We ran GGA-PBEsol on Na₂MnSnCl₆ (R3) (on the lattice of Na2MnSnBr6) and found that its maximum atom-resolved spin moment is 4.431 μB.
When Ba2V3O9 (P21) (+0.75% uniaxial strain along [001]) is calculated with HSE06 hybrid DFT, the maximum atom-resolved spin moment is 0.781 μB, the E_strained − E_unstrained is 0.263 meV atom⁻¹ and the tension-positive uniaxial stress is 0.803 GPa.
We ran LDA+U on ErPdSb (F-43m) and found that its maximum atom-resolved spin moment is 2.973 μB.
When NiCu₃ (Pm3̄m) (on the lattice of NiPt3) is calculated with GGA-PBEsol, the maximum atom-resolved spin moment is 0.000 μB.
We ran GGA-PBEsol on ZnCrF₆ (R3̄) (-1.2% uniaxial strain along [0001]) and found that its maximum atom-resolved spin moment is 1.711 μB, its E_strained − E_unstrained is 0.357 meV atom⁻¹ and its tension-positive uniaxial stress is -0.767 GPa.
When BaFeTeO₆ (P312) is calculated with PBE0, the maximum atom-resolved spin moment is 2.110 μB.
We ran r²SCAN-L on Fr₂RhF₅ (P4/mmm) (-2% biaxial strain in the (001) plane) and found that its maximum atom-resolved spin moment is 0.000 μB.
We ran PBEsol+U on EuLiSF (P4/nmm) and found that its maximum atom-resolved spin moment is 6.738 μB.
We ran r2SCAN meta-GGA on FeSnF6 (R-3) and found that its maximum atom-resolved spin moment is 3.627 μB.
We ran HSE06 hybrid DFT on corundum V₂O₃ (R3̄c) (remark: doubtful: it relaxed to a cell whose proportions differ from the given one's by over 8%) and found that its maximum atom-resolved spin moment is 1.673 μB. In experiments on V2O3 (R-3c), the ordered moment is 1.2 μB (for V).
We ran PBEsol+SOC on alpha-BiFeO₃ (-0.5% uniaxial strain along [0001]) and found that its maximum atom-resolved spin moment is 3.641 μB and its largest magnitude of the atomic orbital moment μ_L is 0.025 μB. As measured, unstrained BiFeO3 (R3c) has an ordered moment of 3.75 μB (for Fe).
When Ni3As2O8 (P-1) is calculated with r2SCAN meta-GGA, the maximum atom-resolved spin moment is 1.690 μB.
We ran v2-sregTM on Gd₃CsNa₂S₆ (C2/m) and found that its maximum atom-resolved spin moment is 6.793 μB.
When VZn3 (Fm-3m) is calculated with GGA-PBEsol (remark: doubtful: differences from other cells or methods may come from unequal k-meshes, smearings or other settings), the maximum atom-resolved spin moment is 2.002 μB.
When FrRuF₆ (R3̄m) is calculated with HSE06 hybrid DFT, the maximum atom-resolved spin moment is 1.899 μB.
We ran r²SCAN+D4 on CuCl₃ (C2/m) and found that its maximum atom-resolved spin moment is 0.783 μB.